Calculated properties

* ordered GaTe₀.₅S₀.₅ in R3m, rhombohedral, -3% uniaxial strain along [1-100], other dimensions held: HSE06+D3 (remark: doubtful) directionally averaged hole effective mass (harmonic mean) 0.259 m_e
* TiSi₃O₈ in P2/m, monoclinic, +1.5% biaxial strain in the (001) plane: DFT (PBEsol) directionally averaged hole effective mass (harmonic mean) 1.500 m_e, strain energy 5.611 meV per atom, ⟨σ∥⟩ (tension positive) 7.144 GPa
* Sn3Zr2SSe9 in P3m1, +3% uniaxial strain along [11-20], other dimensions held: rev-vdW-DF2 (remark: doubtful: the gap is so narrow that the bands may be inverted) directionally averaged hole effective mass (harmonic mean) 0.287 m_e
* W₃MoSe₆Te₂ in Pmm2, orthorhombic, +2.25% shear strain between [010] and [001]: rev-vdW-DF2 (remark: doubtful) directionally averaged hole effective mass (harmonic mean) 0.628 m_e
* Cd₂HfZrN₄ in P2/m, monoclinic: r2SCAN meta-GGA (remark: doubtful) directionally averaged hole effective mass (harmonic mean) 0.610 m_e
* Cs₂O (cesium oxide) in R3̄m, rhombohedral: rev-vdW-DF2 directionally averaged hole effective mass (harmonic mean) 3.110 m_e
* ordered Al₀.₈Ga₀.₂Sb in I4̄, tetragonal: DFT-LDA directionally averaged hole effective mass (harmonic mean) 0.157 m_e
* Li₇TaO₆ in R3, rhombohedral, +0.5% biaxial strain in the (10-10) plane: DFT (PBEsol) directionally averaged hole effective mass (harmonic mean) 1.151 m_e, strain energy 0.101 meV per atom, ⟨σ∥⟩ (tension positive) 0.935 GPa
* CsIF in I4/mmm, tetragonal: DFT (PBEsol) directionally averaged hole effective mass (harmonic mean) 1.441 m_e, modulus of rigidity (Hill average) 6.89 GPa, VRH-averaged elastic modulus E 18.39 GPa, elastic constant C11 23.48 GPa, elastic constant C12 9.43 GPa
* Ga₂TeSe₂ in P1, triclinic, +2.4% biaxial strain in the (001) plane: r2SCAN meta-GGA directionally averaged hole effective mass (harmonic mean) 0.394 m_e, strain energy 6.324 meV per atom, ⟨σ∥⟩ (tension positive) 1.532 GPa
* Li₃WO₃H₃ in R3, rhombohedral: vdW-DF (remark: doubtful) directionally averaged hole effective mass (harmonic mean) 4.499 m_e
* alpha-rhombohedral boron, +1.6% uniaxial strain along [11-20]: r2SCAN meta-GGA directionally averaged hole effective mass (harmonic mean) 0.283 m_e, strain energy 2.234 meV per atom, σ_uniaxial (tensile > 0) 6.147 GPa [measured: unstrained B (β-rhombohedral, R-3m): hole mass = 1.8 m_e]